Relaxed structures from a DFT study of interstitial O near the interface of nitrided SiO2 on Si(110)

They can include metastable forms and reference structures, such as a clean host or a free molecule. Learned potentials proposed many of the starting structures, and made any amorphous part.

A periodic cell (H4N8O69Si155, charge -1, net moment 1 μB), relaxed in r2SCAN:
236
Lattice="10.8886 0 0 0 11.5491 0 -0.726 -0.4287 31.4864" pbc="T T T"
Si 1.328 7.779 0.545
Si 2.542 5.651 0.689
Si 7.752 1.776 0.862
Si 7.965 5.516 0.94
Si 6.675 7.494 0.916
Si 2.815 9.539 0.879
Si 6.541 11.343 0.921
Si 7.961 9.456 1.021
Si 1.253 11.355 0.971
Si 2.361 1.893 1.064
Si 1.089 3.862 1.085
Si 6.507 3.702 1.159
Si 10.785 7.617 2.6
Si 9.328 1.78 2.688
Si 3.833 5.714 2.733
Si 9.356 5.716 2.812
Si 5.305 7.541 2.838
Si 3.797 1.772 2.936
Si 10.611 3.753 2.923
Si 3.966 9.478 2.888
Si 9.361 9.497 2.889
Si 5.226 11.429 2.865
Si 10.736 11.417 2.867
Si 5.106 3.739 2.972
Si 1.142 7.589 4.644
Si 7.984 1.807 4.662
Si 2.494 5.672 4.681
Si 7.982 5.681 4.741
Si 2.519 9.49 4.742
Si 6.632 11.436 4.747
Si 1.154 3.726 4.781
Si 6.617 3.743 4.767
Si 6.618 7.577 4.776
Si 7.981 9.497 4.792
Si 1.158 11.419 4.809
Si 2.496 1.792 4.855
Si 9.326 1.809 6.622
Si 3.876 5.654 6.618
Si 10.687 7.583 6.613
Si 3.904 1.805 6.723
Si 5.261 3.738 6.689
Si 10.689 3.732 6.69
Si 9.333 5.656 6.669
Si 5.239 7.578 6.673
Si 3.884 9.503 6.665
Si 9.322 9.498 6.715
Si 5.259 11.424 6.675
Si 10.675 11.422 6.705
Si 2.534 1.801 8.632
Si 7.968 1.803 8.559
Si 1.169 3.724 8.596
Si 6.614 3.734 8.604
Si 2.526 5.651 8.557
Si 7.975 5.658 8.597
Si 1.164 7.576 8.551
Si 6.602 7.572 8.596
Si 2.521 9.504 8.583
Si 7.964 9.495 8.632
Si 1.163 11.43 8.611
Si 6.609 11.423 8.61
Si -0.195 -0.124 10.529
Si 5.247 -0.129 10.541
Si 3.892 1.8 10.55
Si 9.333 1.798 10.486
Si -0.191 3.723 10.508
Si 5.248 3.729 10.516
Si 3.879 5.649 10.491
Si 9.337 5.653 10.521
Si -0.185 7.576 10.502
Si 5.236 7.576 10.505
Si 3.883 9.501 10.502
Si 9.337 9.496 10.549
Si 1.174 -0.124 12.444
Si 7.957 1.78 12.399
Si 1.163 3.716 12.428
Si 6.614 3.716 12.426
Si 2.529 5.647 12.423
Si 7.96 5.662 12.439
Si 1.18 7.584 12.432
Si 6.6 7.583 12.419
Si 2.537 9.511 12.427
Si 6.608 -0.14 12.473
Si 2.542 1.793 12.475
Si 7.978 9.49 12.479
Si 9.31 1.749 14.311
Si -0.279 3.705 14.282
Si 5.242 3.696 14.333
Si 3.929 5.642 14.321
Si 9.341 5.681 14.349
Si 5.244 7.604 14.332
Si 3.905 9.532 14.343
Si -0.198 -0.145 14.352
Si 5.3 -0.136 14.446
Si 3.894 1.756 14.411
Si -0.172 7.586 14.37
Si 9.337 9.496 14.415
Si 1.117 3.674 16.121
Si 6.72 3.726 16.141
Si 7.972 1.757 16.242
Si 2.505 5.577 16.162
Si 7.925 5.724 16.229
Si 1.296 7.574 16.224
Si 6.621 7.654 16.229
Si 1.096 -0.16 16.31
Si 2.462 1.75 16.276
Si 2.55 9.538 16.251
Si 8.047 9.529 16.408
Si 6.572 -0.153 16.473
Si -0.253 3.806 18.006
Si 9.386 5.753 18.033
Si 5.103 7.483 17.976
Si 5.532 3.703 18.098
Si 3.582 4.969 18.134
Si -0.001 7.516 18.143
Si 9.317 1.858 18.156
Si 3.78 9.386 18.248
Si -0.243 -0.065 18.302
Si 4.978 -0.013 18.32
Si 3.631 2.055 18.316
Si 9.472 9.395 18.356
O 2.834 3.543 18.573
H 8.424 1.914 19.35
O 6.531 4.101 19.378
O 0.583 4.21 19.362
O 3.269 5.957 19.422
O 5.883 7.344 19.416
O 2.717 8.958 19.463
O 0.712 0.22 19.613
O 9.052 5.943 19.67
O 8.605 9.052 19.73
O 5.636 0.388 19.841
N 0.628 7.124 19.773
N 3.167 1.332 19.942
Si 1.822 8.106 20.535
Si 1.648 1.053 20.636
Si 10.249 6.349 20.726
Si 4.636 1.27 20.81
Si 0.954 3.967 20.907
Si 6.025 4.063 20.929
O 4.999 2.838 21.045
Si 3.414 5.711 21.028
Si 5.883 7.118 21.01
O 0.858 2.38 21.183
Si 8.51 8.477 21.247
O 2.44 4.466 21.387
N 5.157 5.542 21.351
O 1.078 9.265 21.411
O 7.393 7.329 21.469
N -0.276 4.932 21.664
N 2.797 7.192 21.697
O 9.794 7.589 21.69
O 7.317 3.612 21.814
O 5.131 8.308 21.83
O 1.888 0.174 21.967
O 8.251 9.779 22.157
O 4.694 0.676 22.311
O 8.228 0.933 22.364
Si 1.695 10.243 22.53
Si 3.803 8.164 22.742
Si 7.798 2.449 22.854
O 3.108 9.599 23.001
Si 8.03 11.032 23.128
Si 9.986 4.533 23.207
O 9.171 3.117 23.432
Si 5.508 0.764 23.701
O 8.97 5.682 23.717
O 6.473 2.11 23.796
O 0.709 10.342 23.779
O 6.532 11.049 23.763
O 0.468 4.481 24.092
O 4.224 7.619 24.221
O 9.066 10.843 24.35
O 6.733 6.879 24.52
O 4.389 0.679 24.885
Si -0.344 10.611 24.935
Si 8.125 6.188 24.997
Si 5.305 7.014 25.264
Si 0.904 5.212 25.45
O 0.758 6.848 25.417
O 4.784 5.556 25.68
O 9.005 7.325 25.734
O 0.031 0.413 25.756
O 2.368 4.662 25.872
H 7.815 5.077 25.905
O -0.254 9.327 25.93
Si -0.399 7.735 26.189
Si 4.116 -0.061 26.296
O 4.952 10.129 26.302
O -0.261 4.783 26.496
Si 3.818 4.713 26.625
O 5.524 7.749 26.708
O 2.591 11.067 26.714
O 4.643 3.324 26.833
Si -0.447 0.812 27.245
O 8.952 0.175 27.399
Si 5.606 9.189 27.426
O 4.703 0.835 27.498
O -0.447 2.393 27.498
O 7.131 9.684 27.647
O -0.277 7.437 27.777
Si -0.198 3.944 27.855
Si 4.84 2.316 28.09
O 3.575 5.342 28.106
Si 1.88 10.741 28.148
O 0.598 0.153 28.305
O 1.477 9.197 28.412
Si 8.193 10.665 28.356
O 1.255 4.183 28.502
O 9.585 4.541 28.873
O 4.793 9.224 28.858
O 6.202 2.291 28.966
Si 0.694 7.882 28.981
O 9.336 9.73 29.012
O 3.635 2.721 29.072
Si 2.319 5.229 29.135
O 1.774 6.731 29.274
O 2.95 11.059 29.341
O 7.426 -0.012 29.482
O 8.601 2.377 29.791
Si 7.247 1.525 29.974
Si 3.986 10.008 30.043
Si 9.122 3.835 30.247
H 2.727 0.984 30.514
N -0.116 8.029 30.507
Si 9.664 9.346 30.544
Si 3.44 3.112 30.628
N 2.652 4.655 30.717
O 8.059 4.786 31.006
O 3.111 9.057 31.034
O 4.968 10.885 30.976
N 2.641 1.737 31.191
O -0.499 3.527 31.175
H 5.08 7.1 31.19
O 8.267 8.945 31.227
O -0.57 10.669 31.233
O 4.895 3.361 31.268

A periodic cell (H4N8O69Si155), relaxed in r2SCAN:
236
Lattice="10.8886 0 0 0 11.5491 0 -0.726 -0.4287 31.4864" pbc="T T T"
Si 1.325 7.771 0.53
Si 2.542 5.647 0.676
Si 7.751 1.779 0.865
Si 7.952 5.523 0.919
Si 6.659 7.499 0.907
Si 2.804 9.537 0.876
Si 6.54 11.346 0.918
Si 7.954 9.454 1.008
Si 1.239 11.349 0.966
Si 2.336 1.892 1.057
Si 1.075 3.87 1.07
Si 6.5 3.703 1.15
Si 10.77 7.617 2.586
Si 9.316 1.782 2.69
Si 3.824 5.717 2.719
Si 9.336 5.72 2.8
Si 5.291 7.545 2.832
Si 3.777 1.777 2.929
Si 10.593 3.758 2.908
Si 3.951 9.48 2.887
Si 9.347 9.497 2.881
Si 5.208 11.433 2.856
Si 10.72 11.416 2.863
Si 5.093 3.741 2.964
Si 1.121 7.592 4.633
Si 7.961 1.81 4.657
Si 2.473 5.676 4.657
Si 7.959 5.685 4.731
Si 2.497 9.493 4.737
Si 6.608 11.441 4.74
Si 1.133 3.732 4.767
Si 6.596 3.746 4.763
Si 6.599 7.583 4.772
Si 7.959 9.503 4.78
Si 1.139 11.423 4.805
Si 2.474 1.798 4.85
Si 9.298 1.813 6.617
Si 3.853 5.66 6.587
Si 10.656 7.589 6.598
Si 3.878 1.812 6.723
Si 5.236 3.744 6.684
Si 10.659 3.737 6.671
Si 9.304 5.662 6.662
Si 5.214 7.584 6.667
Si 3.857 9.508 6.662
Si 9.295 9.507 6.705
Si 5.23 11.43 6.668
Si 10.65 11.429 6.699
Si 2.491 5.661 8.508
Si 1.127 7.585 8.536
Si 1.134 -0.111 8.608
Si 2.502 1.811 8.633
Si 7.935 1.807 8.553
Si 1.138 3.732 8.574
Si 6.585 3.74 8.604
Si 7.945 5.666 8.594
Si 6.573 7.582 8.594
Si 2.485 9.51 8.577
Si 7.932 9.507 8.621
Si 6.573 11.43 8.606
Si 3.846 5.66 10.424
Si -0.223 -0.113 10.528
Si 5.197 -0.127 10.533
Si 9.296 1.803 10.481
Si -0.229 3.729 10.481
Si 5.212 3.739 10.515
Si 9.304 5.663 10.522
Si -0.226 7.593 10.487
Si 5.202 7.589 10.504
Si 3.836 9.505 10.503
Si 9.299 9.515 10.54
Si 3.857 1.81 10.558
Si 2.475 5.664 12.319
Si 7.894 1.778 12.379
Si 1.122 3.719 12.397
Si 6.574 3.729 12.434
Si 7.919 5.674 12.44
Si 1.129 7.598 12.42
Si 6.569 7.601 12.424
Si 2.505 9.519 12.447
Si 1.141 -0.11 12.452
Si 6.548 -0.13 12.464
Si 2.509 1.804 12.493
Si 7.938 9.518 12.471
Si 10.492 3.667 14.193
Si 3.888 5.679 14.176
Si 9.208 1.73 14.306
Si 5.202 3.73 14.346
Si -0.221 -0.115 14.367
Si 3.862 1.794 14.448
Si 9.277 5.668 14.366
Si -0.243 7.599 14.354
Si 5.238 7.618 14.358
Si 9.306 9.527 14.403
Si 3.895 9.551 14.363
Si 5.276 -0.108 14.47
Si 2.277 5.581 15.83
Si 0.955 3.679 16.027
Si 6.586 3.72 16.245
Si 1.24 7.636 16.186
Si 6.684 7.644 16.241
Si 1.089 -0.11 16.332
Si 7.939 1.8 16.295
Si 2.408 1.86 16.323
Si 7.926 5.657 16.31
Si 2.54 9.577 16.27
Si 8.081 9.525 16.428
Si 6.607 -0.16 16.48
O 3.084 5.113 17.163
Si -0.155 3.79 18.075
Si 9.441 5.718 18.102
Si 5.262 7.626 18.055
Si 9.335 1.879 18.194
Si 4.157 5.616 18.235
Si 0.035 7.498 18.167
Si -0.241 -0.058 18.316
Si 3.768 1.844 18.261
Si 5.4 3.697 18.254
Si 3.788 9.404 18.272
Si 5.072 -0.07 18.351
Si 9.509 9.379 18.397
O 0.972 3.976 19.289
H 8.462 1.931 19.401
O 6.547 3.928 19.45
O 5.986 7.52 19.538
O 2.788 8.901 19.502
O 0.76 0.242 19.592
O 3.285 5.935 19.568
O 9.071 5.959 19.72
N 0.686 7.086 19.787
O 8.661 9.032 19.777
O 5.638 0.428 19.878
N 3.187 1.463 19.925
Si 1.685 1.057 20.632
Si 1.883 8.058 20.582
Si 10.303 6.338 20.75
Si 4.644 1.315 20.861
Si 1.067 3.914 20.918
Si 6.078 4.046 21.011
Si 5.946 7.164 21.113
O 5.003 2.865 21.169
Si 3.48 5.691 21.154
O 0.902 2.341 21.272
Si 8.585 8.47 21.305
N 5.242 5.557 21.392
O 1.13 9.236 21.419
O 2.527 4.416 21.473
N -0.215 4.868 21.594
O 7.455 7.348 21.581
O 9.872 7.569 21.725
N 2.825 7.167 21.796
O 2.036 0.115 21.885
O 7.374 3.597 21.877
O 5.151 8.311 21.945
O 8.355 9.781 22.196
O 4.706 0.667 22.333
O 8.28 0.909 22.398
Si 1.725 10.237 22.533
Si 3.815 8.15 22.85
Si 7.856 2.418 22.902
O 3.088 9.57 23.107
Si 10.045 4.499 23.176
Si 8.068 11.016 23.172
O 9.249 3.081 23.443
Si 5.536 0.74 23.723
O 9.01 5.648 23.652
O 0.659 10.464 23.692
O 6.547 11.014 23.747
O 6.52 2.074 23.825
O 0.532 4.501 24.046
O 4.248 7.588 24.309
O 9.055 10.835 24.43
O 6.775 6.85 24.528
O 4.42 0.65 24.902
Si -0.319 10.632 24.936
Si 8.195 6.176 24.954
Si 5.365 6.976 25.315
Si 0.96 5.198 25.43
O 0.838 6.834 25.404
O 9.089 7.334 25.64
O 4.857 5.511 25.715
O 0.058 0.422 25.767
O 2.42 4.637 25.849
H 7.923 5.069 25.878
O -0.145 9.318 25.874
Si -0.328 7.732 26.149
Si 4.13 -0.092 26.312
O 4.929 10.073 26.307
O -0.224 4.765 26.453
Si 3.854 4.677 26.634
O 5.594 7.718 26.75
O 2.595 11.075 26.718
O 4.655 3.276 26.838
Si -0.435 0.818 27.255
O 8.967 0.176 27.4
Si 5.619 9.172 27.445
O 4.741 0.79 27.513
O -0.446 2.399 27.497
O 7.13 9.712 27.645
O -0.252 7.437 27.74
Si -0.191 3.952 27.834
Si 4.849 2.278 28.102
O 3.593 5.316 28.105
Si 1.885 10.743 28.153
O 0.607 0.16 28.317
O 1.48 9.2 28.412
Si 8.205 10.671 28.36
O 1.26 4.19 28.483
O 9.585 4.556 28.841
O 4.804 9.209 28.874
O 6.207 2.277 28.982
Si 0.702 7.876 28.965
O 9.34 9.715 29
O 3.633 2.685 29.068
Si 2.328 5.226 29.125
O 1.791 6.731 29.255
O 2.959 11.055 29.341
O 7.459 -0.011 29.501
O 8.608 2.394 29.788
Si 7.266 1.527 29.984
Si 3.991 10.005 30.048
Si 9.12 3.86 30.224
H 2.714 0.969 30.518
N -0.117 8.014 30.489
Si 9.661 9.33 30.533
Si 3.43 3.095 30.62
N 2.648 4.643 30.706
O 8.05 4.805 30.985
O 3.112 9.061 31.042
O 4.971 10.89 30.974
N 2.623 1.727 31.189
O -0.499 3.569 31.156
H 5.056 7.106 31.187
O 8.264 8.929 31.218
O -0.58 10.652 31.229
O 4.882 3.343 31.264

A periodic cell (H4N8O69Si155), relaxed in r2SCAN:
236
Lattice="10.8886 0 0 0 11.5491 0 -0.726 -0.4287 31.4864" pbc="T T T"
Si 1.327 7.777 0.545
Si 2.54 5.649 0.689
Si 7.752 1.775 0.864
Si 7.959 5.516 0.941
Si 6.67 7.493 0.916
Si 2.813 9.538 0.878
Si 6.542 11.342 0.922
Si 7.957 9.452 1.021
Si 1.25 11.352 0.97
Si 2.356 1.891 1.062
Si 1.086 3.861 1.085
Si 6.504 3.7 1.159
Si 10.782 7.614 2.599
Si 9.327 1.777 2.689
Si 3.831 5.711 2.734
Si 9.353 5.713 2.812
Si 5.302 7.538 2.84
Si 3.794 1.769 2.934
Si 10.608 3.75 2.924
Si 3.965 9.475 2.888
Si 9.359 9.493 2.889
Si 5.224 11.426 2.865
Si 10.733 11.413 2.867
Si 5.102 3.735 2.973
Si 1.14 7.585 4.643
Si 7.981 1.803 4.661
Si 2.49 5.668 4.68
Si 7.979 5.677 4.741
Si 2.516 9.486 4.74
Si 6.631 11.433 4.745
Si 1.152 3.722 4.78
Si 6.615 3.739 4.765
Si 6.616 7.573 4.776
Si 7.978 9.493 4.79
Si 1.156 11.414 4.807
Si 2.492 1.788 4.853
Si 9.324 1.804 6.62
Si 3.874 5.649 6.614
Si 10.684 7.578 6.61
Si 3.901 1.8 6.721
Si 5.257 3.733 6.685
Si 10.686 3.727 6.688
Si 9.33 5.651 6.668
Si 5.235 7.573 6.672
Si 3.882 9.498 6.662
Si 9.32 9.494 6.711
Si 5.256 11.419 6.672
Si 10.672 11.417 6.702
Si 1.161 7.57 8.547
Si 2.531 1.795 8.629
Si 7.964 1.797 8.556
Si 1.168 3.719 8.593
Si 6.611 3.728 8.599
Si 2.523 5.646 8.552
Si 7.971 5.652 8.594
Si 6.599 7.566 8.593
Si 2.518 9.498 8.579
Si 7.96 9.489 8.627
Si 1.162 11.423 8.607
Si 6.606 11.417 8.606
Si -0.2 -0.131 10.522
Si 5.244 -0.136 10.537
Si 3.89 1.794 10.547
Si 9.331 1.792 10.481
Si -0.194 3.717 10.503
Si 5.245 3.722 10.51
Si 3.877 5.642 10.485
Si 9.334 5.646 10.519
Si -0.189 7.569 10.496
Si 5.234 7.568 10.503
Si 3.881 9.493 10.499
Si 9.334 9.489 10.542
Si 1.171 -0.131 12.435
Si 7.957 1.774 12.394
Si 1.159 3.71 12.424
Si 6.612 3.708 12.419
Si 2.525 5.64 12.414
Si 7.959 5.651 12.44
Si 1.174 7.573 12.426
Si 6.6 7.574 12.418
Si 2.528 9.502 12.421
Si 6.611 -0.147 12.464
Si 2.536 1.786 12.471
Si 7.978 9.482 12.473
Si -0.199 -0.149 14.343
Si 9.307 1.743 14.308
Si -0.275 3.695 14.286
Si 5.236 3.686 14.323
Si 3.922 5.631 14.314
Si 5.231 7.597 14.325
Si 3.902 9.529 14.333
Si 5.297 -0.143 14.432
Si 3.89 1.747 14.407
Si 9.335 5.67 14.357
Si -0.172 7.572 14.368
Si 9.346 9.488 14.403
Si 1.115 3.659 16.133
Si 6.711 3.707 16.134
Si 7.982 1.751 16.246
Si 2.498 5.569 16.155
Si 7.923 5.704 16.248
Si 1.283 7.563 16.23
Si 6.636 7.65 16.201
Si 2.53 9.529 16.23
Si 1.075 -0.171 16.312
Si 2.458 1.722 16.276
Si 6.586 -0.165 16.446
Si 8.068 9.527 16.405
Si -0.263 3.803 18.013
Si 9.381 5.753 18.049
Si 5.218 7.711 18.025
Si 5.532 3.714 18.09
Si 3.541 4.937 18.138
Si 9.311 1.854 18.17
Si -0.002 7.512 18.154
Si 3.704 9.437 18.249
Si -0.25 -0.069 18.311
Si 5.038 -0.036 18.314
Si 3.588 2.064 18.332
Si 9.472 9.389 18.37
O 2.794 3.533 18.588
H 8.415 1.909 19.362
O 6.526 4.108 19.364
O 0.571 4.226 19.363
O 3.321 5.983 19.387
O 5.926 7.366 19.436
O 2.686 8.996 19.471
O 0.72 0.216 19.61
O 9.052 5.944 19.684
O 8.598 9.04 19.736
O 5.655 0.389 19.826
N 0.634 7.125 19.78
N 3.178 1.306 19.925
Si 1.653 1.047 20.637
Si 1.807 8.122 20.553
Si 10.253 6.347 20.74
Si 4.648 1.267 20.805
Si 0.957 3.978 20.906
Si 6.029 4.064 20.924
O 4.991 2.842 21.004
Si 3.427 5.735 21.007
Si 5.903 7.124 21.044
O 0.885 2.387 21.169
O 2.452 4.489 21.345
N 5.167 5.551 21.338
Si 8.524 8.483 21.266
O 1.068 9.274 21.43
O 7.411 7.329 21.496
N -0.268 4.933 21.672
N 2.811 7.209 21.681
O 9.81 7.595 21.696
O 7.313 3.601 21.802
O 5.138 8.321 21.829
O 1.907 0.175 21.963
O 8.263 9.79 22.158
O 4.711 0.678 22.3
O 8.234 0.935 22.368
Si 1.696 10.253 22.548
Si 3.81 8.173 22.75
Si 7.8 2.448 22.859
O 3.111 9.605 23.001
Si 8.038 11.037 23.14
Si 9.991 4.537 23.223
O 9.171 3.122 23.428
Si 5.51 0.763 23.707
O 8.97 5.686 23.717
O 6.471 2.112 23.791
O 0.712 10.371 23.788
O 6.535 11.05 23.76
O 0.475 4.483 24.096
O 4.232 7.616 24.215
O 9.069 10.843 24.36
O 6.736 6.878 24.518
O 4.382 0.672 24.876
Si 8.131 6.196 25.004
Si -0.34 10.621 24.954
Si 5.31 7.013 25.271
O 0.763 6.849 25.416
Si 0.909 5.214 25.46
O 4.783 5.557 25.678
O 9.013 7.338 25.727
O 0.029 0.425 25.767
O 2.373 4.662 25.875
H 7.824 5.084 25.913
O -0.239 9.33 25.932
Si -0.391 7.738 26.193
Si 4.11 -0.062 26.297
O 4.946 10.128 26.297
O -0.263 4.786 26.496
Si 3.822 4.714 26.632
O 5.528 7.753 26.708
O 2.586 11.071 26.713
O 4.65 3.327 26.835
Si -0.448 0.821 27.26
O 8.953 0.179 27.406
Si 5.605 9.195 27.428
O 4.704 0.839 27.489
O -0.449 2.402 27.508
O 7.129 9.694 27.641
O -0.27 7.436 27.778
Si -0.199 3.953 27.862
Si 4.84 2.317 28.092
O 3.579 5.347 28.109
Si 1.879 10.745 28.153
O 0.599 0.16 28.314
O 1.474 9.202 28.416
Si 8.193 10.667 28.361
O 1.256 4.196 28.501
O 9.585 4.551 28.878
O 4.794 9.226 28.858
O 6.199 2.287 28.97
Si 0.698 7.884 28.986
O 9.333 9.726 29.013
O 3.632 2.721 29.07
Si 2.323 5.236 29.14
O 1.783 6.738 29.279
O 2.954 11.062 29.339
O 7.428 -0.013 29.488
O 8.599 2.382 29.789
Si 7.248 1.526 29.977
Si 3.987 10.01 30.045
Si 9.118 3.839 30.25
H 2.723 0.982 30.514
N -0.117 8.028 30.509
Si 9.66 9.343 30.545
Si 3.437 3.11 30.627
N 2.652 4.654 30.719
O 8.054 4.788 31.009
O 3.11 9.06 31.034
O 4.968 10.885 30.978
N 2.635 1.735 31.189
O -0.504 3.529 31.178
H 5.07 7.098 31.194
O 8.265 8.939 31.229
O -0.575 10.666 31.235
O 4.891 3.353 31.269

A periodic cell (H4N8O69Si155), relaxed in r2SCAN:
236
Lattice="10.8886 0 0 0 11.5491 0 -0.726 -0.4287 31.4864" pbc="T T T"
Si 1.322 7.777 0.53
Si 2.539 5.65 0.684
Si 7.747 1.792 0.878
Si 7.936 5.533 0.928
Si 6.648 7.51 0.912
Si 2.794 9.548 0.885
Si 6.538 11.358 0.924
Si 7.948 9.462 1.007
Si 1.228 11.356 0.971
Si 2.325 1.898 1.06
Si 1.068 3.878 1.079
Si 6.489 3.71 1.153
Si 10.765 7.624 2.575
Si 9.315 1.791 2.697
Si 3.818 5.723 2.73
Si 9.33 5.728 2.801
Si 5.283 7.553 2.838
Si 3.771 1.783 2.928
Si 10.59 3.768 2.919
Si 3.947 9.49 2.892
Si 9.342 9.503 2.879
Si 5.206 11.441 2.86
Si 10.712 11.423 2.866
Si 5.084 3.747 2.964
Si 1.119 7.599 4.615
Si 7.962 1.817 4.663
Si 2.471 5.683 4.671
Si 7.955 5.691 4.731
Si 2.495 9.5 4.74
Si 6.609 11.45 4.742
Si 2.469 1.803 4.849
Si 1.131 3.739 4.776
Si 6.594 3.752 4.757
Si 6.595 7.588 4.774
Si 7.955 9.508 4.779
Si 1.135 11.428 4.806
Si 9.301 1.82 6.623
Si 3.853 5.664 6.605
Si 10.656 7.595 6.569
Si 3.875 1.817 6.719
Si 5.234 3.747 6.674
Si 10.661 3.745 6.684
Si 9.304 5.667 6.658
Si 5.212 7.589 6.67
Si 3.86 9.516 6.663
Si 9.294 9.511 6.699
Si 5.231 11.438 6.667
Si 10.648 11.433 6.699
Si 2.498 5.665 8.538
Si 1.138 7.59 8.488
Si 1.135 -0.109 8.605
Si 6.577 -0.111 8.602
Si 2.5 1.814 8.627
Si 7.941 1.814 8.559
Si 1.141 3.739 8.589
Si 6.584 3.742 8.588
Si 7.941 5.667 8.587
Si 6.571 7.585 8.596
Si 2.494 9.518 8.578
Si 7.929 9.51 8.614
Si -0.225 7.592 10.407
Si -0.226 -0.114 10.521
Si 5.211 -0.11 10.532
Si 3.853 1.812 10.549
Si 9.307 1.811 10.488
Si -0.22 3.737 10.501
Si 5.211 3.737 10.493
Si 3.851 5.662 10.472
Si 9.305 5.665 10.508
Si 5.206 7.59 10.51
Si 3.85 9.516 10.509
Si 9.3 9.512 10.525
Si 1.139 7.591 12.303
Si 1.131 -0.115 12.445
Si 7.936 1.805 12.405
Si 1.135 3.73 12.422
Si 6.577 3.726 12.397
Si 2.496 5.663 12.396
Si 7.92 5.666 12.429
Si 6.569 7.598 12.429
Si 2.503 9.52 12.441
Si 6.573 -0.107 12.461
Si 2.499 1.797 12.48
Si 7.93 9.521 12.454
Si -0.276 7.597 14.155
Si 9.265 1.789 14.345
Si -0.291 3.729 14.29
Si 5.194 3.704 14.289
Si 3.892 5.657 14.303
Si -0.238 -0.11 14.359
Si 5.281 -0.116 14.448
Si 3.858 1.774 14.419
Si 9.266 5.663 14.361
Si 5.229 7.609 14.361
Si 3.89 9.549 14.369
Si 9.294 9.528 14.376
Si 1.247 7.647 15.879
Si 1.106 3.749 16.143
Si 2.461 5.659 16.149
Si 6.537 3.679 16.186
Si 1.061 -0.113 16.322
Si 2.41 1.825 16.301
Si 7.939 1.798 16.302
Si 7.843 5.624 16.277
Si 6.639 7.632 16.257
Si 2.509 9.575 16.271
Si 8.061 9.505 16.406
Si 6.61 -0.168 16.454
Si -0.13 7.521 17.668
Si 3.871 5.669 18.003
Si 9.396 5.697 18.005
Si 5.194 3.745 18.085
Si -0.152 3.797 18.083
Si 5.18 7.578 18.056
Si 3.745 1.794 18.229
Si 9.325 1.893 18.207
Si -0.25 -0.051 18.323
Si 5.073 -0.099 18.317
Si 3.749 9.389 18.293
Si 9.504 9.389 18.352
O 1.106 6.925 18.655
O 0.923 4.038 19.331
O 6.298 4.038 19.316
H 8.456 1.965 19.416
O 3.271 5.809 19.527
O 5.871 7.489 19.546
O 0.732 0.213 19.622
O 9.196 6.001 19.639
O 2.814 8.977 19.61
O 8.704 8.98 19.737
O 5.641 0.398 19.842
N 3.176 1.408 19.893
N 0.837 7.034 20.061
Si 1.681 1.044 20.631
Si 1.981 8.123 20.734
Si 4.638 1.269 20.829
Si 10.322 6.304 20.788
Si 6.011 4.022 20.923
Si 1.046 3.926 20.955
O 4.965 2.825 21.135
Si 3.485 5.687 21.126
Si 5.959 7.107 21.111
O 0.914 2.34 21.261
Si 8.59 8.416 21.262
N 5.232 5.523 21.404
O 2.488 4.46 21.521
O 7.51 7.228 21.455
N -0.274 4.826 21.63
O 1.177 9.236 21.594
O 7.362 3.524 21.689
O 9.886 7.554 21.737
N 2.98 7.2 21.828
O 2.054 0.14 21.905
O 5.323 8.28 22.041
O 8.274 9.721 22.139
O 4.728 0.604 22.294
O 8.254 0.875 22.302
Si 1.849 10.279 22.624
Si 7.819 2.389 22.785
Si 3.955 8.174 22.893
O 3.261 9.625 23.08
Si 8.085 10.989 23.102
Si 9.997 4.461 23.201
O 9.175 3.054 23.398
Si 5.547 0.711 23.689
O 6.495 2.072 23.727
O 8.979 5.616 23.694
O 6.597 11.016 23.763
O 0.894 10.51 23.867
O 0.481 4.447 24.078
O 9.173 10.817 24.274
O 4.279 7.639 24.384
O 6.775 6.839 24.567
O 4.439 0.619 24.878
Si -0.265 10.646 24.947
Si 8.187 6.159 25.001
Si 0.935 5.188 25.434
O 0.814 6.825 25.384
Si 5.378 6.978 25.37
O 4.842 5.516 25.737
O 9.08 7.326 25.669
O 0.014 0.447 25.792
O 2.4 4.637 25.853
H 7.914 5.064 25.94
O -0.173 9.322 25.884
Si -0.332 7.732 26.152
Si 4.13 -0.101 26.299
O 4.903 10.049 26.323
O -0.24 4.779 26.478
Si 3.834 4.673 26.64
O 2.587 11.098 26.713
O 4.634 3.271 26.835
O 5.617 7.706 26.808
Si -0.456 0.836 27.284
O 8.944 0.2 27.428
O 4.748 0.788 27.493
O -0.457 2.415 27.53
Si 5.613 9.175 27.472
O -0.229 7.437 27.742
O 7.115 9.739 27.656
Si -0.204 3.97 27.858
Si 4.839 2.272 28.097
O 3.584 5.311 28.113
Si 1.883 10.76 28.152
O 0.598 0.167 28.327
O 1.485 9.215 28.412
Si 8.193 10.684 28.381
O 1.246 4.21 28.506
O 9.571 4.576 28.861
O 4.803 9.217 28.9
O 6.195 2.269 28.981
Si 0.714 7.889 28.969
O 9.332 9.72 29.002
O 3.624 2.675 29.068
Si 2.325 5.238 29.14
O 1.808 6.75 29.271
O 2.96 11.072 29.337
O 7.455 -0.009 29.535
O 8.591 2.408 29.795
Si 7.253 1.536 29.997
Si 3.983 10.023 30.06
Si 9.104 3.872 30.238
H 2.698 0.974 30.52
N -0.115 8.023 30.488
Si 9.657 9.333 30.535
Si 3.424 3.094 30.619
N 2.651 4.647 30.716
O 8.031 4.817 30.994
O 3.1 9.081 31.05
O 4.958 10.913 30.985
N 2.606 1.734 31.189
O -0.518 3.578 31.172
H 5.044 7.115 31.192
O 8.261 8.925 31.22
O -0.589 10.657 31.232
O 4.88 3.332 31.26
